First-principles data

- Al2 Co2 Fe1 Ru1 Ti2 [P-4m2]: PBEsol lowest optical phonon at the zone centre (negative if imaginary) 191.8 cm⁻¹
- GdPtAl4Ge2 [R-3m]: SevenNet-l3i5 (machine-learned potential) energy of formation -0.7 eV/atom
- Al4 Co5 Fe1 [P4/mmm]: PBEsol net moment 0.5 μB/atom
- Nb1 S2 [Pa-3]: rev-vdW-DF2 volume 19 Å³/atom
- Cl4 K1 Tl1 [I4_1/a]: PBEsol computed smallest direct gap 2.324 eV
- KMoOsO6 [P312]: N12 net moment 0.3 μB/atom
- Al4 Co1 Pt1 Rh2 [R-3m], +2% biaxial strain parallel to (0001), zero out-of-plane strain: r2SCAN density of states within about 0.2 eV of the Fermi level 0.223 states/eV per atom, spin polarisation near the Fermi level 32.03 %, largest spin moment on one atom 1.408 μB
- Cu2 Fe1 Ni9 [P4/mmm], under uniaxial strain of +2.4% in the [001] direction, other dimensions fixed: EAM (force field) energy relative to the unstrained cell 4.197 meV/atom, uniaxial stress, positive in tension 4.894 GPa
- MnAl2GeO6 [R3]: HSE06 bulk modulus 222 GPa
- antiperovskite Sc3InN [Pm-3m]: HSE06 density of states within about 0.2 eV of the Fermi level 0.384 states/eV per atom
- La2 P2 Pt1 [P6_3/mmc]: SevenNet-l3i5 (machine-learned potential) lowest optical phonon at the zone centre (negative if imaginary) -32.02 cm⁻¹
- O6 V1 Y3 [R3]: PBEsol density of states within about 0.2 eV of the Fermi level 0.667 states/eV per atom, spin polarisation near the Fermi level 100 %, largest spin moment on one atom 1.567 μB
- Al3 La2 Zn5 [P-4m2], at 1.5 GPa: HISS+SOC computed band gap 0.0 eV
- Mo1 Re4 Ta2 [C2/m]: PBEsol (remark: without LO-TO splitting) top optical phonon 235 cm-1
- ordered Hf0.5Zr0.5O2 [P-4m2]: rev-vdW-DF2 (remark: doubtful) hole mass (harmonic mean over directions) 1.232 m_e
- As1 Au1 Sr1 [P6_3/mmc], in the SrAuP lattice: r2SCAN bulk modulus 89 GPa